Simulation summary

crystal  symmetry  method  volume [Å³/atom]
VSb<sub>3</sub>S<sub>6</sub>  C2/m  r2SCAN+rVV10  22.9
YBiCo₂Se₅  No. 63  r2SCAN+rVV10  22.6